DFT results

When a silicon dangling bond with two O back-bonds and one Si back-bond near the SiO<sub>2</sub>/Si(001) interface (model no. 2) (0.9 Å into the amorphous SiO2 from interface 1, total charge 0, reaction: Si• + H2 → Si-H + H) is calculated with r2SCAN+rVV10 (remark: one path at one site in one model; the end is hardly a minimum; the same calculation in HSE06 missed its lab check), the relative energy of the final state (zero: separated neutral dangling bond and H<sub>2</sub> gas molecule) is 0.75 eV.
When a threefold-coordinated N with a dangling bond (bonded to three Ga) near the Al<sub>2</sub>O<sub>3</sub>/Al<sub>0.25</sub>Ga<sub>0.75</sub>N(0001) interface (1.0 Å into the Al0.25Ga0.75N from interface 2, the N face, (000-1), of Al0.25Ga0.75N against Al2O3, total charge 0, reaction: N• + H2 → N-H + H) is calculated with RPBE (remark: one path at one site in one model; not checked against measurements), the relative energy of the final state (zero: separated neutral dangling bond and H<sub>2</sub> gas molecule) is 0.40 eV and the reaction energy from isolated reactants to isolated products is -0.01 eV.
We ran RPBE on an N-Si2 dangling bond near the polar Al<sub>0.25</sub>Ga<sub>0.75</sub>N/Si<sub>3</sub>N<sub>4</sub> interfaces (2.4 Å into the amorphous Si3N4 from interface 2, the N face, (000-1), of Al0.25Ga0.75N against Si3N4, total charge 0, reaction: N• + H2 → N-H + H) (remark: one path at one site in one model; an end point may not be fully relaxed; the end differs between HSE06 and r2SCAN; not checked against measurements) and found that its relative energy of the final state (zero: separated neutral dangling bond and H<sub>2</sub> gas molecule) is 0.90 eV.